First-principles data

BaLaNi2P2 (P-3m1) by SevenNet-l3i5 (machine-learned potential) → isotropic shear modulus μ (Hill approximation) 35.23 GPa, Young's modulus E in the Hill approximation 94.11 GPa, C11 155.3 GPa, C12 85.58 GPa, C13 66.67 GPa, C33 122.5 GPa